DFT results

Compound; Symmetry; Case; Method; Remark; Result
ZrN; Fm-3m; Os migration by the vacancy mechanism, on N's site, paired with a vacancy of N; RPBE on r2SCAN geometries; "not checked against measurements; activation energies built on it missed their lab check"; "migration barrier in all three dimensions 2.92 eV; energy of the highest solute–vacancy exchange transition state above the lowest-energy solute–vacancy pair 1.89 eV"
diffusion of the interstitial B along the Σ9 (221)[1-10] symmetric tilt grain boundary in CsCl-type RuAl; -; -; r2SCAN; "not checked against measurements; some host atoms leave their sites in the lowest form"; "diffusion barrier along [1-10] 1.96 eV; diffusion barrier along [11-4] 2.61 eV; migration barrier along the easiest direction, referenced to bulk 0.59 eV; migration barrier in the easiest direction minus the bulk's, plus the segregation energy -1.19 eV"
Nb4N3; I4/mmm; interstitial Sn (Sn(i)) diffusion; r2SCAN; not checked against measurements; "migration energy in the (001) plane 2.91 eV; upper limit on the migration energy for diffusion in all three dimensions 3.84 eV; formation energy of the highest transition state for Sn migration, referenced to bulk Sn 10.48 eV"
Si2N2O; Cmc21; Au migration by the interstitial mechanism, path: the lowest for long-range travel along one line, charge -1; PBEsol; not checked against measurements; migration barrier Em 0.55 eV
C-type Sc2O3; -; interstitial Ge (Ge(i)) diffusion, path: the lowest for long-range travel, charge +4; PBEsol; not checked against measurements; "migration barrier Em 1.74 eV; pressure derivative of the migration barrier, dE_m/dP 5.8 Å3; strain derivative of the migration barrier for biaxial strain in the (001) plane (tensile positive), minimum over orientations -264 meV/%; highest slope of migration energy vs. tensile biaxial strain in the (001) plane among hop orientations 55 meV/%; lowest (signed) strain coefficient of the migration energy among orientations, under uniaxial tension along [110] -184 meV/%; max. dE_m/dε over orientations (uniaxial stress ∥ [110], tensile ε > 0) 100 meV/%"
ZrSi2; Cmcm; vacancy-assisted Ru migration, substitutional on the Zr site, bound to V_Zr, lattice parameters c < a < b; RPBE on r2SCAN geometries; "not checked against measurements; activation energies built on it missed their lab check"; "diffusion barrier along [100] 3.47 eV; upper-bound migration barrier for diffusion in the (010) plane 3.69 eV; upper limit on the migration energy for diffusion in all three dimensions 4.87 eV; energy of the highest solute–vacancy exchange transition state above the lowest-energy solute–vacancy pair 3.47 eV"
Pd2Si; P-62m; vacancy-assisted Au migration, occupying the Pd lattice site, associated with a missing Pd atom; r2SCAN; "not checked against measurements; activation energies built on it missed their lab check"; "diffusion barrier along [001] 1.04 eV; upper limit on the migration energy for diffusion in all three dimensions 1.10 eV; energy of the highest solute–vacancy exchange transition state above the lowest-energy solute–vacancy pair 0.79 eV"
TaB2; P6/mmm; Na migration by the vacancy mechanism, on Ta's site, paired with a vacancy of Ta; r2SCAN; "not checked against measurements; the ideal crystal is unstable in this method; a structure wasn't relaxed in its final electronic state; activation energies built on it missed their lab check"; "migration energy in the (001) plane 6.66 eV; upper limit on the migration energy for diffusion in all three dimensions 8.78 eV; energy of the highest solute–vacancy exchange transition state above the lowest-energy solute–vacancy pair 3.48 eV"
Ni2Si; Pnma; interstitial Os (Os(i)) diffusion, lattice parameters b < a < c; RPBE on r2SCAN geometries; not checked against measurements; "diffusion barrier along [010] 1.74 eV; formation energy of the highest transition state for Os migration, referenced to bulk Os 5.12 eV"
NbSi2; P6222; Ti migration by the vacancy mechanism, on Nb's site, paired with a vacancy of Nb; RPBE on r2SCAN geometries; "not checked against measurements; an upper bound; activation energies built on it missed their lab check"; "diffusion barrier along [001] 4.52 eV; upper limit on the migration energy for diffusion in all three dimensions 4.81 eV; energy of the highest solute–vacancy exchange transition state above the lowest-energy solute–vacancy pair 3.97 eV"
Ta2N; P-31m; interstitial Cr (Cr(i)) diffusion; RPBE on r2SCAN geometries; not checked against measurements; "migration energy in the (001) plane 0.82 eV; migration barrier in all three dimensions 0.88 eV; formation energy of the highest transition state for Cr migration, referenced to bulk Cr 6.97 eV; true interstitial energy above the ground-state configuration on a host lattice site 0.07 eV; migration barrier for purely interstitial diffusion, without occupying a host lattice site 0.75 eV"
diffusion of the pair of substitutional Ru and a vacancy on Al sites along the Σ3 (112)[1-10] symmetric tilt grain boundary in CsCl-type RhAl; -; -; r2SCAN; "not checked against measurements; the defect's lowest form includes an antisite, and might come apart; a path might leave an antisite behind; not relaxed in its magnetic state"; diffusion barrier along [11-1] 2.76 eV